NbCoPtSi2 (I-4m2)
functional: GGA-PBEsol
bulk modulus: 218 GPa

Al3 As2 Ga2 In1 P4 (C2)
functional: PET-OMAD-S (machine-learned potential)
bulk modulus: 73 GPa

H6 K1 Lu1 Ru1 (F$\bar{4}$3m)
functional: GGA-PBEsol
bulk modulus: 65 GPa

Mg1 Rh1 Zn1 (P$\bar{6}$2m)
functional: PET-MAD-S 1.6 (machine-learned potential)
bulk modulus: 105 GPa

Ca1 Sb1 Sc1 (I4/mmm)
functional: r²SCAN
bulk modulus: 52 GPa

BaSrBeAs2 (Cmc21)
functional: PET-OMAD-S (machine-learned potential)
bulk modulus: 39 GPa

PdCl3F (Cm)
functional: PET-MAD-S 1.6 (machine-learned potential)
bulk modulus: 33 GPa

Br4 H2 I1 In1 (P1)
functional: MACE-MPA-0+D3(BJ) (machine-learned potential)
bulk modulus: 8 GPa